Simulation summary

With PBEsol on HSE06 geometries, we obtain for Hf on Al's site next to Hf on Al's site in wurtzite AlN [P63mc] (charge +1, spin 1/2, about Cs symmetry, nucleus: Al with 4 N at 1.85 to 1.90 Å, 3.24 Å from the atom with the most spin) (remark: the isotropic part lacks core polarization) a ²⁷Al Fermi contact coupling A_iso of 15.8 MHz and an axial part b of the aluminum-27 hyperfine interaction (A∥ = A_iso + 2b) of 0.95 MHz.